- K₃Si₂As₃ (Cm), spin polarization neglected: r²SCAN+rVV10 density 2.66 g/cm³, cohesive energy 3.11 eV/atom
- YBi15O24 (Pm): r²SCAN+rVV10 density 9.08 g/cm³, energy above competing phases 37 meV/atom, cohesive energy 4.25 eV/atom
- Cu3Ga5Sb2S6 (I-43m): r2SCAN meta-GGA density 4.81 g/cm³, energy above competing phases 61 meV/atom, cohesive energy 3.56 eV/atom
- Na₅WSbSe₈ (P-4): r²SCAN+rVV10 density 4.33 g/cm³, energy above competing phases 36 meV/atom, cohesive energy 3.38 eV/atom
- Zr19MoSb12N3Te (P312): r2SCAN meta-GGA density 7.78 g/cm³, energy above competing phases 75 meV/atom, cohesive energy 5.40 eV/atom, states at Fermi level 0.52 per eV per atom
- Ta₄TeS₇ (P3m1): r²SCAN+rVV10 density 7.19 g/cm³, energy above competing phases 77 meV/atom, cohesive energy 5.86 eV/atom, states at Fermi level 0.41 per eV per atom
- Mn2GeO6 (Pbcn): r2SCAN meta-GGA density 5.66 g/cm³, energy above competing phases 28 meV/atom, cohesive energy 4.96 eV/atom
- W₂TeI₂ (Cmcm): optB86b-vdW density 8.29 g/cm³, energy above competing phases 86 meV/atom
- Nb4Sn2C3 (P-3m1): r2SCAN meta-GGA density 7.51 g/cm³, cohesive energy 6.58 eV/atom, states at Fermi level 0.388 per eV per atom
- Ca7La16BeSn8O48 (P1): HSE06 hybrid DFT density 6.12 g/cm³, energy above competing phases 52 meV/atom
- AlN (P4₂/mnm): r2SCAN meta-GGA density 3.14 g/cm³, energy above competing phases 33 meV/atom, cohesive energy 5.79 eV/atom; vs expt.: AlN (hexagonal, P63mc): cohesive energy = 5.8 eV per atom (atomization energy from thermochemical data at 298 K); AlN (wurtzite, P63mc): density = 3230 kg/m³ (300 K)
- TlScTe₂ (R-3m): r²SCAN+rVV10 density 6.73 g/cm³, energy above competing phases -50 meV/atom, cohesive energy 3.97 eV/atom
- Y₆Mg₅Si₄ (Immm): r2SCAN meta-GGA density 3.48 g/cm³, energy above competing phases 161 meV/atom, cohesive energy 3.87 eV/atom, states at Fermi level 0.59 per eV per atom
- BiTa7O19 (P-6c2): r2SCAN meta-GGA density 8.78 g/cm³, energy above competing phases -10 meV/atom, cohesive energy 7.10 eV/atom
- Ta₃SiC₂ (P6₃/mmc): r2SCAN meta-GGA density 12.87 g/cm³, energy above competing phases 77 meV/atom, cohesive energy 7.87 eV/atom, states at Fermi level 0.47 per eV per atom
- CaCu₂Te₂ (R-3m): optB86b-vdW density 5.86 g/cm³, energy above competing phases 94 meV/atom
- Zr2BN (P63/mmc): r2SCAN meta-GGA density 6.63 g/cm³, cohesive energy 6.94 eV/atom, states at Fermi level 0.34 per eV per atom
- Nb3MoTe2 (P4mm): rev-vdW-DF2 density 8.24 g/cm³, energy above competing phases 92 meV/atom, states at Fermi level 0.99 per eV per atom
- Ta₃GaGe₅ (C2): r2SCAN meta-GGA density 11.26 g/cm³, energy above competing phases 4 meV/atom, cohesive energy 5.35 eV/atom, states at Fermi level 0.21 per eV per atom
- Zr₄Se₅ (I4/m): r2SCAN meta-GGA density 6.50 g/cm³, energy above competing phases 127 meV/atom, cohesive energy 5.38 eV/atom, states at Fermi level 0.53 per eV per atom
- W₆GeSi (Pmma): r2SCAN meta-GGA density 16.39 g/cm³, energy above competing phases 36 meV/atom, cohesive energy 7.07 eV/atom, states at Fermi level 0.21 per eV per atom
- TaInSi (P4/nmm): r2SCAN meta-GGA density 9.71 g/cm³, cohesive energy 5.04 eV/atom, states at Fermi level 0.503 per eV per atom
- Cu₂PtI₃ (Imm2): r2SCAN meta-GGA density 7.05 g/cm³, energy above competing phases 282 meV/atom, cohesive energy 2.82 eV/atom, states at Fermi level 0.39 per eV per atom
- PbIn₂O₄ (Fd-3m): r2SCAN meta-GGA density 7.80 g/cm³, energy above competing phases 56 meV/atom, cohesive energy 4.33 eV/atom